Formula & Space group & System & Method & E_mix [meV per atom] & ΔH_mix/[x(1 − x)] [eV per shared site] & net spin magnetization [Bohr magnetons per atom] & Volumetric mass density [g/cm³] & Relative excess volume V^E/V_Vegard [%] \\
\hline
CaCu₃MnTi₃O₁₂ & Im3̄ & chemically disordered alloy & r2SCAN+U & -0.9 & -0.024 & 0.00 & 5.21 & 0.0 \\